DFT results

Within HSE06 hybrid DFT, Y on Hf's site in HfO2 [Pca21] (charge +1, spin 1, about C1 symmetry, nucleus: O with 2 Hf at 2.02 to 2.12 Å and 1 Y at 2.41 Å, 2.33 Å from the atom with the most spin) (remark: a lower, rearranged state exists; the defect's images may have set the spin's place; the electron may be partly the host's own) is found to have a net p spin on the atom (in its PAW sphere) of 0.321 electrons.